Computed values

initially bare diamond(100), with symmetric dimers (2×1), then modified (added F: 7.9 per nm²), recoil ejection of F from the surface, PKA: outermost F with 1 F–C bond to the surface, E_PKA = 5.645 eV, direction: outward normal, cell: 1.01 nm², temperature: 0 K, one trajectory
functional: r2SCAN molecular dynamics
greatest force pulling the F back: 4.54 eV/Å
rise of the F at the greatest force: 0.44 Å
angle of its flight from the normal (as the F comes clear): 20 degrees
kinetic energy of its lateral motion (as the F comes clear): 0.06 eV
kinetic energy of the slab (as the F comes clear): 0.31 eV
largest displacement in the slab (as the F comes clear): 0.13 Å

amorphous HfO2 with 6.7 OH per nm², then modified (added HF: 0.8 per nm²), recoil ejection of F from the surface, T = 0 K, cell area A = 1.19 nm², E_recoil = 8.904 eV, outward and ⊥ surface, F bound to 1 surface Hf, height −0.48 Å relative to the topmost atom, single trajectory
functional: r2SCAN molecular dynamics
remark: the fragment may still share charge with the slab where its flight was stopped; a learned potential made the glass
greatest force pulling the F back: 2.66 eV/Å
rise of the F at the greatest force: 0.63 Å
angle of its flight from the normal (as the F comes clear): 13 degrees
kinetic energy of its lateral motion (as the F comes clear): 0.15 eV
kinetic energy of the slab (as the F comes clear): 0.38 eV
largest displacement in the slab (as the F comes clear): 0.45 Å

reconstructed variant of F-bearing amorphous Al2O3, recoil ejection of F from the surface, 9.44 eV primary knock-on atom F, 1.58 Å deeper than the outermost atom, 2 F–Al bonds to the slab, directed along the normal toward vacuum, 1.11 nm² cell, 0 K, one simulation
functional: r2SCAN molecular dynamics
remark: a learned potential made the glass
greatest force pulling the F back: 3.96 eV/Å
rise of the F at the greatest force: 0.72 Å
angle of its flight from the normal (as the F comes clear): 23 degrees
kinetic energy of its lateral motion (as the F comes clear): 0.24 eV
kinetic energy of the slab (as the F comes clear): 0.30 eV
largest displacement in the slab (as the F comes clear): 0.38 Å